First-principles data

Within HSE, wurtsalt ZnZrN₂ (temperature: 300) is found to have a highest principal lattice thermal conductivity at 300 K from the Peierls–Boltzmann equation with the HSE06 hybrid functional of 9.42 W/mK, an isotropic average of κl at 300 K in the absence of isotopic disorder (HSE06 Boltzmann transport calculation) of 9.47 W/mK, a four-phonon scattering fraction for heat-carrying phonons at 300 K (BTE, HSE06) of 8.7 %, a MFP below which phonons contribute 50% of κ_lat at 300 K (HSE06, BTE) of 23.0 nm, an a-axis lattice thermal conductivity at 300 K (BTE, HSE06) of 9.42 W/mK and a bb component of the lattice thermal conductivity tensor at 300 K (BTE with HSE06 force constants) of 9.42 W/mK.
Within HSE, rhombohedral ScInS₃ [R3c] (temperature: 300) is found to have a highest principal lattice thermal conductivity at 300 K from the Peierls–Boltzmann equation with the HSE06 hybrid functional of 3.47 W/mK, an isotropic average of κl at 300 K in the absence of isotopic disorder (HSE06 Boltzmann transport calculation) of 2.95 W/mK, a four-phonon scattering fraction for heat-carrying phonons at 300 K (BTE, HSE06) of 8.2 %, a MFP below which phonons contribute 50% of κ_lat at 300 K (HSE06, BTE) of 31.4 nm, an a-axis lattice thermal conductivity at 300 K (BTE, HSE06) of 2.69 W/mK and a bb component of the lattice thermal conductivity tensor at 300 K (BTE with HSE06 force constants) of 2.69 W/mK.
Within HSE, CuGa3As2Te2 [P-4m2] is found to have a highest principal lattice thermal conductivity at 300 K from the Peierls–Boltzmann equation with the HSE06 hybrid functional of 13.80 W/mK.
Within HSE, rhombohedral Sc₆WO₁₂ [R3̄] is found to have a highest principal lattice thermal conductivity at 300 K from the Peierls–Boltzmann equation with the HSE06 hybrid functional of 6.73 W/mK.